Simulation summary

1. amorphous In79W13Si8 oxide: r²SCAN+rVV10 (remark: a learned potential made the glass; this method failed its lab check; its conductivities tend to be low) Allen–Feldman thermal conductivity κAF at T = 100 K 0.396 W/m·K, Allen–Feldman thermal conductivity κAF at T = 150 K 0.508 W/m·K, Allen–Feldman thermal conductivity κAF at T = 200 K 0.583 W/m·K, Allen–Feldman thermal conductivity κAF at T = 250 K 0.634 W/m·K, Allen–Feldman thermal conductivity κAF at T = 400 K 0.712 W/m·K, Allen–Feldman thermal conductivity κAF at T = 500 K 0.736 W/m·K
2. amorphous Ti88Zr12 oxide: r²SCAN+rVV10 (remark: a learned potential made the glass; this method failed its lab check; its conductivities tend to be low) Allen–Feldman thermal conductivity κAF at T = 100 K 0.523 W/m·K, Allen–Feldman thermal conductivity κAF at T = 150 K 0.777 W/m·K, Allen–Feldman thermal conductivity κAF at T = 200 K 0.963 W/m·K, Allen–Feldman thermal conductivity κAF at T = 250 K 1.10 W/m·K, Allen–Feldman thermal conductivity κAF at T = 400 K 1.32 W/m·K, Allen–Feldman thermal conductivity κAF at T = 500 K 1.39 W/m·K
3. amorphous Al0.63Si0.37O1.421N0.176: r²SCAN+rVV10 (remark: a learned potential made the glass; this method failed its lab check; its conductivities tend to be low) Allen–Feldman thermal conductivity κAF at T = 100 K 0.502 W/m·K, Allen–Feldman thermal conductivity κAF at T = 150 K 0.775 W/m·K, Allen–Feldman thermal conductivity κAF at T = 200 K 0.982 W/m·K, Allen–Feldman thermal conductivity κAF at T = 250 K 1.13 W/m·K, Allen–Feldman thermal conductivity κAF at T = 400 K 1.40 W/m·K, Allen–Feldman thermal conductivity κAF at T = 500 K 1.48 W/m·K
4. amorphous 54.8ZnO-19Ga2O3-26.2SnO2 (mol%): r²SCAN+rVV10 (remark: a learned potential made the glass; this method failed its lab check; its conductivities tend to be low) Allen–Feldman thermal conductivity κAF at T = 100 K 0.464 W/m·K, Allen–Feldman thermal conductivity κAF at T = 150 K 0.610 W/m·K, Allen–Feldman thermal conductivity κAF at T = 200 K 0.708 W/m·K, Allen–Feldman thermal conductivity κAF at T = 250 K 0.776 W/m·K, Allen–Feldman thermal conductivity κAF at T = 400 K 0.882 W/m·K, Allen–Feldman thermal conductivity κAF at T = 500 K 0.914 W/m·K
5. amorphous Al46K25Si16Sr13 oxide: r²SCAN+rVV10 (remark: a learned potential made the glass; this method failed its lab check; its conductivities tend to be low) Allen–Feldman thermal conductivity κAF at T = 100 K 0.385 W/m·K, Allen–Feldman thermal conductivity κAF at T = 150 K 0.511 W/m·K, Allen–Feldman thermal conductivity κAF at T = 200 K 0.596 W/m·K, Allen–Feldman thermal conductivity κAF at T = 250 K 0.655 W/m·K, Allen–Feldman thermal conductivity κAF at T = 400 K 0.754 W/m·K, Allen–Feldman thermal conductivity κAF at T = 500 K 0.787 W/m·K
6. amorphous Si0.88Zr0.12O0.412N1.059: r²SCAN+rVV10 (remark: a learned potential made the glass; this method failed its lab check; its conductivities tend to be low) Allen–Feldman thermal conductivity κAF at T = 600 K 1.39 W/m·K
7. amorphous 41.8La2O3-42.6SiO2-15.6ZrO2 (mol%): r²SCAN+rVV10 (remark: a learned potential made the glass; this method failed its lab check; its conductivities tend to be low) Allen–Feldman thermal conductivity κAF at T = 100 K 0.380 W/m·K, Allen–Feldman thermal conductivity κAF at T = 150 K 0.496 W/m·K, Allen–Feldman thermal conductivity κAF at T = 200 K 0.575 W/m·K, Allen–Feldman thermal conductivity κAF at T = 250 K 0.628 W/m·K, Allen–Feldman thermal conductivity κAF at T = 400 K 0.713 W/m·K, Allen–Feldman thermal conductivity κAF at T = 500 K 0.739 W/m·K
8. amorphous Hf61Zr21La18 oxide: r²SCAN+rVV10 (remark: a learned potential made the glass; this method failed its lab check; its conductivities tend to be low) Allen–Feldman thermal conductivity κAF at T = 600 K 0.935 W/m·K
9. amorphous 66SnO2-20SiO2-14MgO (mol%): r²SCAN+rVV10 (remark: a learned potential made the glass; this method failed its lab check; its conductivities tend to be low) Allen–Feldman thermal conductivity κAF at T = 600 K 0.826 W/m·K
10. amorphous Ga26Ge12Se62: r²SCAN+rVV10 (remark: a learned potential made the glass; this method failed its lab check; its conductivities tend to be low) Allen–Feldman thermal conductivity κAF at T = 100 K 0.164 W/m·K, Allen–Feldman thermal conductivity κAF at T = 150 K 0.179 W/m·K, Allen–Feldman thermal conductivity κAF at T = 200 K 0.186 W/m·K, Allen–Feldman thermal conductivity κAF at T = 250 K 0.190 W/m·K, Allen–Feldman thermal conductivity κAF at T = 400 K 0.194 W/m·K, Allen–Feldman thermal conductivity κAF at T = 500 K 0.195 W/m·K
11. amorphous Al62La29Si9 oxide: r²SCAN+rVV10 (remark: a learned potential made the glass; this method failed its lab check; its conductivities tend to be low) Allen–Feldman thermal conductivity κAF at T = 600 K 1.06 W/m·K
12. amorphous Al45Si25Ge19La11 oxide: r²SCAN+rVV10 (remark: a learned potential made the glass; this method failed its lab check; its conductivities tend to be low) Allen–Feldman thermal conductivity κAF at T = 100 K 0.388 W/m·K, Allen–Feldman thermal conductivity κAF at T = 150 K 0.555 W/m·K, Allen–Feldman thermal conductivity κAF at T = 200 K 0.675 W/m·K, Allen–Feldman thermal conductivity κAF at T = 250 K 0.762 W/m·K, Allen–Feldman thermal conductivity κAF at T = 400 K 0.910 W/m·K, Allen–Feldman thermal conductivity κAF at T = 500 K 0.959 W/m·K
13. Si29.1Al7.7O49.9N13.3 glass: r²SCAN+rVV10 (remark: a learned potential made the glass; this method failed its lab check; its conductivities tend to be low) Allen–Feldman thermal conductivity κAF at T = 600 K 1.31 W/m·K
14. amorphous 30.5Bi2O3-25.8Ta2O5-43.8HfO2 (mol%): r²SCAN+rVV10 (remark: a learned potential made the glass; this method failed its lab check; its conductivities tend to be low) Allen–Feldman thermal conductivity κAF at T = 100 K 0.328 W/m·K, Allen–Feldman thermal conductivity κAF at T = 150 K 0.444 W/m·K, Allen–Feldman thermal conductivity κAF at T = 200 K 0.534 W/m·K, Allen–Feldman thermal conductivity κAF at T = 250 K 0.601 W/m·K, Allen–Feldman thermal conductivity κAF at T = 400 K 0.709 W/m·K, Allen–Feldman thermal conductivity κAF at T = 500 K 0.742 W/m·K
15. amorphous 73.9Ga2O3-26.1SiO2 (mol%): r²SCAN+rVV10 (remark: a learned potential made the glass; this method failed its lab check; its conductivities tend to be low) Allen–Feldman thermal conductivity κAF at T = 600 K 0.959 W/m·K
16. amorphous 62.5ZrO2-25Bi2O3-12.5TiO2 (mol%): r²SCAN+rVV10 (remark: a learned potential made the glass; this method failed its lab check; its conductivities tend to be low) Allen–Feldman thermal conductivity κAF at T = 100 K 0.359 W/m·K, Allen–Feldman thermal conductivity κAF at T = 150 K 0.510 W/m·K, Allen–Feldman thermal conductivity κAF at T = 200 K 0.621 W/m·K, Allen–Feldman thermal conductivity κAF at T = 250 K 0.697 W/m·K, Allen–Feldman thermal conductivity κAF at T = 400 K 0.815 W/m·K, Allen–Feldman thermal conductivity κAF at T = 500 K 0.850 W/m·K